First-principles data

formula & symmetry & case & theory & remark & zinc-67 nuclear quadrupole coupling constant (NQCC) [MHz] & net spin within the atom's Voronoi cell [electrons] \\
\hline
wurtzite zinc oxide & P6_3mc & point defect Sn(Zn), charge +1, spin 1/2, about C3v symmetry, nucleus: Zn with 4 O at 1.94 to 2.04 Å, 3.32 Å from the atom with the most spin, mean of 6 alike & DD-PBE0 on HSE06 geometries & probably depends on the cell's size & 14.5 & 0.011 \\
IGZO (InGaZnO4) & P2/m & point defect N(O), Ga and Zn ordered in rows, charge 0, spin 1/2, on the O site with 2 Ga and 2 Zn at a mean 2.03 Å, about Cs symmetry, nucleus: Zn with 1 N at 1.98 Å and 3 O at 1.98 to 2.00 Å, 1.98 Å from the atom with the most spin & r2SCAN on HSE06 geometries & - & -11.9 & 0.007 \\
diamond cubic silicon & Fd-3m & nearest-neighbor Zn(Si)–Ge(Si) pair, charge -1, spin 1/2, about Cs symmetry, nucleus: Zn with 3 Si at 2.35 Å and 1 Ge at 2.55 Å, part of the defect, 2.55 Å from the atom with the most spin & DD-PBE0 on HSE06 geometries & sensitive to the k-mesh & 36.1 & 0.111 \\